First-principles data

We ran r²SCAN+rVV10 on NaCu2NpCl8 (No. 2) and found that its valence-band hole effective mass at an angle of 10° to the reciprocal axis a* is 3.1 m_e, its m_h* at 5° from [01−1] is 7.6 m_e and its m_h* at 21° from [011] is 16 m_e.
When Cs2GaTiCl6 (No. 71) is calculated with r²SCAN+U+rVV10, the hole mass parallel to the c-axis is 15 m_e, the m_h* (∥ a) is 31 m_e and the hole effective mass along the b axis is 33 m_e.
When PbFeIO6 (No. 149) is calculated with r²SCAN, the hole effective mass in the ab plane is 2.5 m_e and the hole mass parallel to the c-axis is 1.5 m_e.
When TlPtF6 (No. 148) is calculated with r²SCAN, the hole effective mass in the ab plane is 19 m_e.
We ran r²SCAN on Li2GdScF8 (No. 82) and found that its hole effective mass in the ab plane is 18 m_e and its hole mass parallel to the c-axis is 16 m_e.
When Dy2O2S (dysprosium oxysulfide) (No. 164) is calculated with r²SCAN, the hole effective mass in the ab plane is 0.78 m_e and the hole mass parallel to the c-axis is 5.0 m_e.
When GdCu2ScO2Se2 (No. 99) is calculated with r²SCAN, the hole effective mass in the ab plane is 0.60 m_e and the hole mass parallel to the c-axis is 2.7 m_e.
We ran r²SCAN on SrYCuS3 (No. 11) and found that its hole effective mass along the b axis is 0.51 m_e and its m_h* at 5° from [101] is 18 m_e.